1. trigonal MgCd5Se2Te4 (P3m1): GAM hole eff. mass (directional harmonic avg.) 0.208 m₀, shear modulus (VRH average) 12.74 GPa, VRH Young's modulus 33.68 GPa, elastic tensor component C11 49.39 GPa, elastic tensor component C12 24.85 GPa
2. BaGa2Se4 (Cccm): DFT-PBEsol hole eff. mass (directional harmonic avg.) 0.604 m₀